Simulation summary

We ran r2SCAN+rVV10 on Ag₂AsBr₆Li (#146) and found that its ΔE_hull is 39 meV atom⁻¹, its cohesive energy of the solid is 2.67 eV/atom and its D_calc is 4.89 g/cm^3.
We ran r²SCAN on CuLaSi₃Sr (#69) and found that its occupation n_5d per La atom is 2.3, its DOS-weighted average of E − E_F over occupied La 5d states is -2.37 eV, its occupation n_4f per La atom is 0.2, its DOS-weighted average of E − E_F over occupied La 4f states is -1.96 eV, its occupation n_3d per Cu atom is 9.7 and its DOS-weighted average of E − E_F over occupied Cu 3d states is -3.62 eV.